According to r2SCAN+U, Sr2HfMoO6 [P21/c] has a B/G of 2.06, a compressional wave velocity of 6.43 km s⁻¹, a vt of 3.49 km s⁻¹, a mean sound velocity vm of 3.90 km s⁻¹, a θ_Debye of 490 K and a minimum lattice thermal conductivity κ_min of 1.3 W m⁻¹ K⁻¹. According to DFT (r2SCAN), SrAgAlGe₂ [I4̄m2, tetragonal] has an unscreened intraband plasma energy of 3.60 eV, a lowest plasmon excitation energy of 13.80 eV, a solar absorptance αs (opaque) of 49 %, a visible light transmittance of a 10 nm film of 26 %, a spectral width of the hyperbolic regime of 0.00 eV and an average interband ε₂ between 800 and 2500 nm of 20. At the r2SCAN+U+rVV10 level, (NH₄)₂MnF₆ [P6₃mc, hexagonal] shows a shortest N–H bond length of 1.02 Å and a shortest Mn–F bond length of 1.81 Å. At the r2SCAN+U level, AgFe₃(CO₃)₄ [R32, rhombohedral] shows a largest sphere-integrated spin magnetic moment of 3.68 Bohr magnetons. According to r2SCAN+U+rVV10, CrI₂F₂ [Cmmm, orthorhombic] has a mean Cr Bader volume of 9.5 Å3, a mean I Bader volume of 39.5 Å3 and a mean F Bader volume of 14.6 Å3. According to DFT (r2SCAN), MgIrGa₃ [P2₁/m, monoclinic] has a ratio of absorption cross-section to particle volume for a small sphere suspended in water at wavelengths of 400 to 700 nm of 13 μm²/μm³ and a ratio of absorption cross-section to particle volume for a small sphere suspended in water at wavelengths of 700 to 1350 nm of 4.3 μm²/μm³. At the DFT (r2SCAN) level, Ta2WFe [Fm-3m] shows a ratio of absorption cross-section to particle volume for a small sphere suspended in water at wavelengths of 400 to 700 nm of 9.7 μm²/μm³ and a ratio of absorption cross-section to particle volume for a small sphere suspended in water at wavelengths of 700 to 1350 nm of 3.2 μm²/μm³. At the r2SCAN shifted to the HSE06 gap level, RaRuF₆ [R3̄m, rhombohedral] shows an ordinary refractive index at 589 nm of 1.67 and a refractive index along the c axis at 589 nm of 1.69. According to r2SCAN+rVV10 shifted to the HSE06 gap, C₂₂H₂₈I₂N₄Ni [P1̄, triclinic] has a refractive index n at 34° from [010] (λ = 589 nm) of 1.69, an index of refraction at 589 nm along a principal axis tilted 52° from a of 1.78 and a refractive index at 35° from [001] at a wavelength of 589 nm of 1.88. At the DFT (r2SCAN) level, Co₃CuGa₄ [P4/mmm, tetragonal] shows an electron occupation of the 3d subshell per cobalt atom of 8.0, a centre of gravity of the occupied Co 3d states with respect to the Fermi energy of -1.79 eV, an electron occupation of the 3d subshell per copper atom of 9.7, a centre of gravity of the occupied Cu 3d states with respect to the Fermi energy of -3.91 eV, an electron occupation of the 4s subshell per gallium atom of 1.1 and a centre of gravity of the occupied Ga 4s states with respect to the Fermi energy of -7.78 eV. According to DFT (r2SCAN), Y₂RuIrGe₂ [Pmc2₁, orthorhombic] has an Y 4d projected DOS at the Fermi level (states/eV per Y atom) of 0.45, a Ru 4d projected DOS at the Fermi level (states/eV per Ru atom) of 0.56, an Ir 5d projected DOS at the Fermi level (states/eV per Ir atom) of 0.27, a Ge 4s projected DOS at the Fermi level (states/eV per Ge atom) of 0.030 and a Ge 4p projected DOS at the Fermi level (states/eV per Ge atom) of 0.30. According to r2SCAN+rVV10, Na3Sr3GaP4 [P63mc] has a size of the Sr NMR quadrupolar coupling CQ of 23.5 MHz, a highest Sr NQR frequency of 3.63 MHz, a Vzz(Ga) of 2.89 ×10²¹ V/m², an EFG asymmetry parameter η at the Ga site of 0.00, a size of the Ga NMR quadrupolar coupling CQ of 11.9 MHz and a highest Ga NQR frequency of 5.97 MHz. At the DFT (r2SCAN) level, Sc₃NiPd₂ [P4/mmm, tetragonal] (remark: metallic, and in good metals electrons carry most of the heat) shows an electron thermal conductivity ke at 300 K (WF law) of 63 W m⁻¹ K⁻¹, a B/G of 2.75, a compressional wave velocity of 5.19 km s⁻¹, a vt of 2.57 km s⁻¹, a mean sound velocity vm of 2.88 km s⁻¹, a θ_Debye of 333 K and a minimum lattice thermal conductivity κ_min of 0.86 W m⁻¹ K⁻¹. At the DFT (r2SCAN) level, Hf₂ZrNiPd₃As₄ [Pm, monoclinic] shows a mean atomic volume of 17.5 Å3/atom. According to hybrid DFT (HSE06), C₂₀H₁₇N₃O₃ [P1, triclinic] has a theoretical electronic band gap of 4.16 eV. At the DFT (r2SCAN) level, La₂PdSn [Amm2, orthorhombic] shows a spectral width of the hyperbolic regime of 0.00 eV and an average interband ε₂ between 800 and 2500 nm of 33. According to r2SCAN+rVV10, ordered In₀.₅Al₀.₅Se [C2/c, monoclinic] has a size of the Al NMR quadrupolar coupling CQ of 1.95 MHz, a highest Al NQR frequency of 0.585 MHz, a Vzz(Se) of -7.48 ×10²¹ V/m² and an EFG asymmetry parameter η at the Se site of 0.69. According to DFT (r2SCAN), MgAlF₅·2H₂O [Imma, orthorhombic] has a Vzz(H) of 3.84 ×10²¹ V/m², an EFG asymmetry parameter η at the H site of 0.15, a size of the H NMR quadrupolar coupling CQ of 0.265 MHz and a highest H NQR frequency of 0.209 MHz. At the DFT (r2SCAN) level, Y₃Rh₂Cu [P4/mmm, tetragonal] shows a mean Y Bader volume of 15.2 Å3, a mean Rh Bader volume of 26.1 Å3 and a mean Cu Bader volume of 23.8 Å3. According to r2SCAN+rVV10 shifted to the HSE06 gap, PtGeSeS₂ [C2/m, monoclinic] has a theoretical excess of the optical onset over the energy gap of 0.45 eV, an optical absorption edge at 10 μm⁻¹ (direct transitions only) of 2.93 eV, an α_dir(589 nm) of 0.28 per μm and an ideal solar conversion efficiency of a 0.5 micron thick PV cell without phonon-assisted absorption of 14.8 %. According to DFT (r2SCAN), Mg₅Rh₆Zn [Immm, orthorhombic] has a Rh 4d projected DOS at the Fermi level (states/eV per Rh atom) of 0.65 and a Zn 3d projected DOS at the Fermi level (states/eV per Zn atom) of 0.026. At the DFT (r2SCAN) level, iridium-193 Mössbauer spectra of Ca₂IrSi₂ [P4/mbm, tetragonal] shows a chemical isomer shift of Ir relative to iridium metal of 0.17 mm/s. According to r2SCAN+U, BaLaMnO₄ [Pnma, orthorhombic] has a hole effective mass along c of 3.7 m_0 and a b-axis hole effective mass of 13 m_0. At the r2SCAN shifted to the HSE06 gap level, LaAg₃F₆ [P2₁/c, monoclinic] shows an optical absorption edge at 1 μm⁻¹ (direct transitions only) of 3.86 eV, a theoretical excess of the optical onset over the energy gap of 0.69 eV, an optical absorption edge at 10 μm⁻¹ (direct transitions only) of 4.70 eV, an α_dir(589 nm) of 0.00 per μm and an ideal solar conversion efficiency of a 0.5 micron thick PV cell without phonon-assisted absorption of 0.5 %.